DFT results

HSE06 gives tetragonal CoCuGa₂ (I4̄m2, #119) (remark: without LO-TO splitting) a highest optical phonon frequency at Γ of 234 1/cm. PBEsol predicts that tetragonal B₂InN₂P (I4̄m2, #119) (remark: without LO-TO splitting) has a highest optical phonon frequency at Γ of 863 1/cm. HSE06 predicts that GaAl3P3Sb (Cm) (remark: without LO-TO splitting) has a highest optical phonon frequency at Γ of 428 1/cm. PBEsol predicts that orthorhombic IrTaZn (Imm2, #44) (remark: without LO-TO splitting) has a highest optical phonon frequency at Γ of 229 1/cm. PET-MAD-S 1.6+D3(BJ) (machine-learned potential) gives cubic F₆K₂PbZn (Fm3̄m, #225) (remark: without LO-TO splitting) a highest optical phonon frequency at Γ of 507 1/cm. PET-OMAD-S (machine-learned potential) gives trigonal CMo₂ (P3̄m1, #164) ((101̄0)-plane biaxial strain: +1.5%) (remark: without LO-TO splitting) a highest optical phonon frequency at Γ of 639 1/cm. r2SCAN+D3(BJ) gives rhombohedral In₂S₄Zn ((0001)-plane biaxial strain: +1%) (remark: without LO-TO splitting) a highest optical phonon frequency at Γ of 370 1/cm. PBEsol gives Zn2SeTe (R-3m) (remark: without LO-TO splitting) a highest optical phonon frequency at Γ of 164 1/cm. PBEsol gives MnIrCoGe (F-43m) (at 3 GPa) (remark: without LO-TO splitting) a highest optical phonon frequency at Γ of 257 1/cm. r2SCAN predicts that rhombohedral CsO₃RbSn₂ (R3̄m, #166) (under 1.5 GPa) (remark: without LO-TO splitting) has a highest optical phonon frequency at Γ of 710 1/cm. PBEsol gives tetragonal Ca₃S₄Sr (P4/mmm, #123) (-1.5% uniaxial strain parallel to [110]) (remark: without LO-TO splitting) a highest optical phonon frequency at Γ of 283 1/cm. HSE06 predicts that trigonal Ge₃Pt₂Si (P3m1, #156) (remark: without LO-TO splitting) has a highest optical phonon frequency at Γ of 423 1/cm. MACE-MPA-0 (machine-learned potential) predicts that tetragonal Ag₄ScZr₃ (I4mm, #107) (remark: without LO-TO splitting) has a highest optical phonon frequency at Γ of 214 1/cm. HSE06 gives cubic MoTi (Pm3̄m, #221) (remark: without LO-TO splitting) a highest optical phonon frequency at Γ of 247 1/cm. PET-MAD-S 1.6 (machine-learned potential) gives PbBe4SSe4 (I-4m2) (remark: without LO-TO splitting) a highest optical phonon frequency at Γ of 582 1/cm. rev-vdW-DF2 predicts that TeS2 (R-3m) (+2.4% uniaxial strain along [11-20]) (remark: without LO-TO splitting) has a highest optical phonon frequency at Γ of 279 1/cm.